Task: estimate the result of a mean-field microkinetic model on RPBE//rev-vdW-DF2 (worse than guessing on published processes) for thermal ALD of TiSi2 on Si-terminated C49-TiSi2(021) (axes a < c < b) from Ti(CH3)2Cp2, then SiH4 (doses: 10 Pa for 2 s then 100 Pa for 10 s, with 5 s purges) (remark: this model missed its lab check; the model has no sink for the precursor's carbon, so any that stays limits growth; no growth of TiSi2; that may be false, as this functional puts deposition too far uphill).
Answer: net GPC (Si, 400 °C) 0.00 atoms/nm² and net GPC (Ti, 400 °C) 0.00 atoms/nm²